## Pb3HfSnO7 [I4mm]
DFT-PBEsol results
mean electron effective mass: 0.47 m_e

## MgCd$_2$Zn$_2$Te$_5$ [Imm2], (001) plane strained biaxially by +2%
DFT-PBEsol results
mean electron effective mass: 0.09 m_e